DFT results

crystal & symmetry & case & theory & remark & result \\
\hline
CaTaPd6 & P4/mmm, #123 & - & PBEsol & doubtful & density of states within about 0.4 eV of the Fermi energy 0.332 states/eV per atom \\
V4SiSe8 & F-43m & - & PBEsol & - & density of states within about 0.4 eV of the Fermi energy 0.499 states/eV per atom; spin polarization near the Fermi level -7.07 %; largest single-site spin moment (m_max) 0.933 Bohr magnetons \\
BaLaAl2O6 & Fm-3m, #225 & point defect Sc_La, 1 in every 4 substituted & HSE06 & - & density of states within about 0.4 eV of the Fermi energy 0.473 states/eV per atom \\
Ag3Zn4Al2 & C2/m & Cu substituting for Ag (next to 2 Ag, 4 Al and 6 Zn), 1 in 12 & r2SCAN & - & density of states within about 0.4 eV of the Fermi energy 0.266 states/eV per atom \\
Ti8PdSi2Sb4 & C2, #5 & point defect V_Si^0, periodic cell with 30 atoms & r2SCAN+D3(BJ)-ATM & - & density of states within about 0.4 eV of the Fermi energy 0.918 states/eV per atom \\
orthorhombic SrCuO2 & - & point defect As_O (3-fold site), 1 in every 16 substituted & HSE06 & - & density of states within about 0.4 eV of the Fermi energy 0.164 states/eV per atom \\
Mg2YSnN & P4/mmm, #123 & point defect V_N^0, periodic cell with 30 atoms & r2SCAN & - & density of states within about 0.4 eV of the Fermi energy 0.181 states/eV per atom \\
Au4Ag7 & P-6m2, #187 & point defect V_Au^0 (10-fold site), periodic cell with 33 atoms & r2SCAN & - & density of states within about 0.4 eV of the Fermi energy 0.266 states/eV per atom \\